Q: What does PET-MAD-S 1.6 (machine-learned potential) give for Ta3Nb2Si3C2 (space group No. 44) (remark: doubtful: the cell and its end members may not have kept one structure)?
A: The energy of mixing ΔE_mix (reference states: Ta3Nb2C5 and Ta3Nb2Si5, both in space group Immm) is 119.7 meV atom⁻¹.